Simulation summary

charge-compensated wurtzite Al0.67Sc0.33N with 2.08% of the cation sites and 2.08% of the N sites vacant, σ = 0, single SQS configuration, Al31Sc16N47 / GGA-PBEsol (remark: the same calculation in r2SCAN+rVV10 missed its lab check) / kt²: 28.0 %
(Ca, Zr)-codoped w-GaN with Ca on 8.33% and Zr on 8.33% of cation sites, (0001) layer biaxially strained by +2%, one Ga40Ca4Zr4N48 quasirandom cell, no configurational averaging / r²SCAN (remark: not checked against measurements) / kt²: 6.4 %
wurtzite Al0.83Sc0.17N with In on 8.33% of the cation sites, stress-free, one quasi-random Al36Sc8In4N48 cell / GGA-PBEsol (remark: the same calculation in r2SCAN+rVV10 missed its lab check) / kt²: 11.6 %
Si-substituted wurtzite Al0.75Sc0.25N (cation-site fraction 6.25%) with compensating cation vacancies (cation-site fraction 2.08%), (0001) layer biaxially strained by +1%, one Al32Sc12Si3N48 quasirandom cell, no configurational averaging / r2SCAN+rVV10 (remark: this method missed its lab check) / kt²: 20.4 %
(Ca, Hf)-codoped w-AlN with Ca on 8.33% and Hf on 8.33% of cation sites, (0001) layer biaxially strained by 0%, one Al40Ca4Hf4N48 quasirandom cell, no configurational averaging / LDA (remark: the same calculation in r2SCAN+rVV10 missed its lab check) / kt²: 11.5 %
wurtzite AlN:B with 25% cation substitution and B columns running along the c axis, unstrained Al36B12N48 supercell / r²SCAN (remark: the same calculation in r2SCAN+rVV10 missed its lab check) / kt²: 3.6 %
wurtzite Al0.83Sc0.17N with La on 4.17% of the cation sites, stress-free, one quasi-random Al38Sc8La2N48 cell / GGA-PBEsol (remark: the same calculation in r2SCAN+rVV10 missed its lab check) / kt²: 11.4 %
(Mg, Zr)-codoped w-AlN with Mg on 4.17% and Zr on 4.17% of cation sites, σ = 0, single SQS configuration, Al44Mg2Zr2N48 / r²SCAN (remark: the same calculation in r2SCAN+rVV10 missed its lab check) / kt²: 8.4 %
(Zn, Hf)-codoped w-AlN with Zn on 16.7% and Hf on 16.7% of cation sites, (0001) layer biaxially strained by -2%, one Al32Zn8Hf8N48 quasirandom cell, no configurational averaging / r2SCAN+rVV10 (remark: this method missed its lab check) / kt²: 7.4 %
Gd-doped wurtzite GaN with Gd on 8.33% of cation sites, (0001) layer biaxially strained by -1%, one Ga44Gd4N48 quasirandom cell, no configurational averaging / LDA (remark: not checked against measurements) / kt²: 2.3 %
wurtzite BeO, stress-free / LDA (remark: not checked against measurements) / kt²: 0.6 %
(Zn, Si)-codoped w-AlN with Zn on 12.5% and Si on 12.5% of cation sites, σ = 0, single SQS configuration, Al36Zn6Si6N48 / r²SCAN (remark: the same calculation in r2SCAN+rVV10 missed its lab check) / kt²: 4.3 %
(Be, Zr)-codoped w-GaN with Be on 8.33% and Zr on 8.33% of cation sites, σ = 0, single SQS configuration, Ga40Be4Zr4N48 / r2SCAN+rVV10 (remark: not checked against measurements) / kt²: 2.8 %
wurtzite AlN with Zn on 8.33% of the cation sites and Hf on 8.33% of the cation sites, (0001) film at +3% biaxial strain, one quasi-random Al40Zn4Hf4N48 cell / r²SCAN (remark: the same calculation in r2SCAN+rVV10 missed its lab check) / kt²: 18.4 %
Gd-doped wurtzite GaN with Gd on 33.3% of cation sites, (0001) layer biaxially strained by +1%, one Ga32Gd16N48 quasirandom cell, no configurational averaging / r2SCAN+rVV10 (remark: not checked against measurements) / kt²: 9.5 %
Lu-doped wurtzite GaN with Lu on 16.7% of cation sites, σ = 0, single SQS configuration, Ga40Lu8N48 / HSE (remark: not checked against measurements) / kt²: 4.9 %
(Li, Y)-codoped w-ZnO with Li on 4.17% and Y on 4.17% of cation sites, σ = 0, single SQS configuration, Zn44Li2Y2O48 / LDA (remark: not checked against measurements) / kt²: 11.4 %
Ga-doped wurtzite Al0.67Sc0.33N with Ga on 8.33% of cation sites, (0001) layer biaxially strained by -2%, one Al28Sc16Ga4N48 quasirandom cell, no configurational averaging / r2SCAN+rVV10 (remark: this method missed its lab check) / kt²: 9.9 %
Gd-doped wurtzite AlN with Gd on 8.33% of cation sites, (0001) layer biaxially strained by +3%, one Al44Gd4N48 quasirandom cell, no configurational averaging / LDA (remark: the same calculation in r2SCAN+rVV10 missed its lab check) / kt²: 19.6 %
w-Al0.67Sc0.33N:(Be,O) with Be substituting 4.17% of cations and O substituting 4.17% of anions, σ = 0, single SQS configuration, Al30Sc16Be2N46O2 / LDA (remark: the same calculation in r2SCAN+rVV10 missed its lab check) / kt²: 29.2 %
(Ga, Y)-codoped w-AlN with Ga on 12.5% and Y on 12.5% of cation sites, σ = 0, single SQS configuration, Al36Ga6Y6N48 / GGA-PBEsol (remark: the same calculation in r2SCAN+rVV10 missed its lab check) / kt²: 9.3 %
wurtzite AlN with B on 4.17% of the cation sites and Y on 4.17% of the cation sites, stress-free, one quasi-random Al44B2Y2N48 cell / HSE (remark: the same calculation in r2SCAN+rVV10 missed its lab check) / kt²: 7.3 %
wurtzite AlN with Cr on 4.17% of the cation sites, stress-free, one quasi-random Al46Cr2N48 cell / r²SCAN (remark: the same calculation in r2SCAN+rVV10 missed its lab check) / kt²: 7.6 %
Ga-doped wurtzite Al0.75Sc0.25N with Ga on 16.7% of cation sites, (0001) layer biaxially strained by 0%, one Al28Sc12Ga8N48 quasirandom cell, no configurational averaging / r²SCAN (remark: the same calculation in r2SCAN+rVV10 missed its lab check) / kt²: 12.0 %